compound; space group; theory; shear modulus [GPa]; Young's modulus [GPa]; Poisson ratio; density [g/cm³]; hydrostatic bulk modulus [GPa]; universal anisotropy index
Sc4Ni2Zn; R-3m; DFT-r2SCAN; 28.0; 75.7; 0.35; 4.75; 85.7; 1.7
monoclinic C12H8O2; P21/c; r2SCAN+rVV10; 7.1; 18.4; 0.30; 1.51; 14.2; 1.5
monoclinic Al2Lu4O9; -; DFT-r2SCAN; 75.8; 195; 0.29; 7.70; 151; 0.05
PdAu6Al; Amm2; DFT-r2SCAN; 21.3; 61.0; 0.43; 16.2; 151; 5.1
tetragonal IrFe2Mn; P4/mmm; DFT-r2SCAN; 107; 270; 0.26; 11.6; 182; 1.3
Y6Ru5Pt; Immm; DFT-r2SCAN; 51.6; 135; 0.31; 8.65; 120; 0.23
L12 Ir3V; -; DFT-r2SCAN; 234; 574; 0.23; 18.9; 349; 0.29
η-Ru2Zr4N; -; DFT-r2SCAN; 84.0; 219; 0.30; 8.17; 186; 0.00